1. interstitial C at the asymmetric 52.2° grain boundary (3 -4 0)/(2 -11 10) (Σ75) in CsCl-type NiAl, site ranked 2 of 108 from the most stable by a learned potential, 0.81 solute atoms per nm²: DFT-PBEsol (remark: not checked against measurements; may depend on the cell's size) segregation energy relative to the most stable site in bulk NiAl (negative if bound) -1.79 eV